At the r²SCAN level, CdCN2 (R-3m) shows a ΔE$_f$ of -0.02 eV atom⁻¹.
At the r²SCAN level, Zr2GeTe (P63/mmc) (no spin) shows a ΔE$_f$ of -0.91 eV atom⁻¹.
According to r²SCAN, a dilute Pt solute in Fe3Co (P4/mmm) has an enthalpy of dissolution per Pt atom of -0.84 eV, a Pt dissolution enthalpy under solute-saturated conditions of 0.06 eV and a change in supercell volume due to one Pt atom of 7.0 Å3.
At the r²SCAN level, the H$_{\mathrm{i}}$ defect in Fe$_2$GeSi (P4/mmm) shows a binding energy of a single interstitial H atom of -1.68 eV, a volume change on inserting one H atom of 6.1 Å3 and a net cell magnetic moment change ΔM for one added H atom of 0.85 Bohr magnetons.